With PBEsol on r²SCAN+rVV10 geometries, we obtain for a vacuum-separated HfO2 (100) slab containing 6 cation planes and constructed from the non-centrosymmetric orthorhombic structure (space group Pca2_1) (polar axis c, 1×2 cell, bare, doped with 1 La for Hf and 1 interstitial H per 51 Å² cell, dopants in the middle layers) (remark: not checked against measurements; the doped film is only metastable) an energy to dissolve hexagonal La2O3 along with H2O in the host and precipitate monoclinic HfO2 of 0.559 eV per La and a magnitude of the doping-induced change in the vacuum-level step of 0.13 eV.
Calculations on a vacuum-separated Hf0.5Zr0.5O2 (100) slab containing 6 cation planes and constructed from the non-centrosymmetric orthorhombic structure (space group Pca2_1) (polar axis c, Hf and Zr in alternate planes, 1×2 cell, bare, doped with 2 La for Hf and 1 O vacancy per 51 Å² cell, dopants in the second cation layer at the face with the lower vacuum level before doping) with r²SCAN on r²SCAN+rVV10 geometries (remark: not checked against measurements) yield a La dissolution energy from hexagonal-phase La2O3, with monoclinic HfO2 as by-product of 0.745 eV per La and a doping-induced shift in the vacuum-level offset (high-E_vac side minus low-E_vac side, as assigned before doping) of 0.88 eV.